{"formula": "LiBiTe2O8", "sg": "#15", "xc": "HSE", "calculated direct gap E_g^dir [eV]": 2.83}
{"formula": "Li2Sn(OH)6·2H2O", "sg": "#14", "xc": "HSE", "calculated direct gap E_g^dir [eV]": 6.36}
{"formula": "manganese monoxide (MnO)", "sg": "#119", "xc": "HSE", "calculated direct gap E_g^dir [eV]": 1.93}
{"formula": "NiPt3P8", "sg": "#148", "xc": "HSE", "calculated direct gap E_g^dir [eV]": 1.34}
{"formula": "HfSn2S6", "sg": "P-31m", "xc": "HSE06+D3", "calculated direct gap E_g^dir [eV]": 1.77, "crystal density [g/cc]": 5.12, "energy above the lowest-energy combination of other phases [meV atom⁻¹]": 68}
{"formula": "Cs2WO3(TeO3)", "sg": "P21/m", "xc": "HSE", "calculated direct gap E_g^dir [eV]": 3.90, "calculated band gap in the presence of spin-orbit coupling [eV]": 3.89, "crystal density [g/cc]": 4.85, "energy above the lowest-energy combination of other phases [meV atom⁻¹]": 77}
{"formula": "Cu3Au3Nb2Se8", "sg": "#160", "xc": "HSE", "calculated direct gap E_g^dir [eV]": 1.83, "crystal density [g/cc]": 6.39, "energy above the lowest-energy combination of other phases [meV atom⁻¹]": 11}
{"formula": "Ga3GeSbAs2", "sg": "#44", "xc": "HSE", "calculated direct gap E_g^dir [eV]": 0.65}
{"formula": "BaY2Be2As4", "sg": "#166", "xc": "HSE", "calculated direct gap E_g^dir [eV]": 1.10}
{"formula": "LiSi11B6", "sg": "#2", "xc": "r²SCAN", "calculated direct gap E_g^dir [eV]": 0.65}
{"formula": "MnAl2GeO6", "sg": "#146", "xc": "r²SCAN+U", "calculated direct gap E_g^dir [eV]": 2.88}
{"formula": "Sr6YAl(BO3)6", "sg": "#148", "xc": "HSE", "calculated direct gap E_g^dir [eV]": 6.85, "calculated band gap in the presence of spin-orbit coupling [eV]": 6.82}